Task: estimate the GGA-PBEsol result for monoclinic W₂MoSi₆ (C2/m) (-0.75% [100] uniaxial strain).
Answer: a-axis length 8.387 Å, b 3.203 Å, c 9.604 Å, mass per unit volume 8.780 g/cc, average nearest-neighbor distance ⟨dNN⟩ 2.580 Å and shortest Si–neighbor distance in the first coordination shell 2.570 Å

Q: What does GGA-PBE give for cubic Be₅Pd (F4̄3m) (+1% biaxial strain in (110), no Poisson relaxation)?
A: The average nearest-neighbor distance ⟨dNN⟩ is 2.246 Å, the shortest Be–neighbor distance in the first coordination shell is 2.115 Å and the distance from Be to its farthest first-shell neighbor is 2.619 Å.

Task: estimate the r²SCAN result for rhombohedral SrAl₂ZrO₆ (R32).
Answer: me* 1.42 m_0

Task: estimate the GGA-PBEsol result for orthorhombic MnCo₂B (Pnma).
Answer: magnetic moment 1.2 μB per atom

Q: What does r2SCAN+rVV10 give for rhombohedral ordered Ga₀.₈Al₀.₂N (R3m)?
A: The me* is 0.19 m_0.

Q: What does GW (G₀W₀@PBE) give for monoclinic TaVO₅ (Cm)?
A: The computed minimum direct energy gap is 3.408 eV.

Task: estimate the GW (G₀W₀@PBE) result for AlB3P4 (P-43m) (+4.5% uniaxial strain along [111]).
Answer: computed minimum direct energy gap 1.271 eV

Q: What does r²SCAN give for monoclinic Sc₂InAl₂N₅ (C2/m)?
A: The relative energy taking the Imm2 atomic ordering with 37% unlike-species pairs as zero is -2.153 meV/atom.

Q: What does GGA-PBEsol give for CaBGeP (P4/nmm)?
A: The atomic volume is 18 Å³/atom.

Task: estimate the PET-OMat-S (machine-learned potential) result for marcasite FeS₂.
Answer: minimum optical phonon frequency ω_min at the Γ point (imaginary modes negative) 197.9 cm^-1

Q: What does PET-OMAD-S (machine-learned potential) give for monoclinic Pt₂Pd₂GeSi₃ (Pm) (remark: without LO-TO splitting)?
A: The ω_max(Γ) is 386 cm^-1.

Q: What does HSE give for cubic Na3SbSe4 (I-43m) (+2.4% biaxial strain in the (001) plane, other dimensions held)?
A: The computed E_gap is 1.9 eV.